Within RPBE, Sn₄RhNi(101) surface (#123) is found to have a RPBE E_ad(CH₃) of 0.93 eV.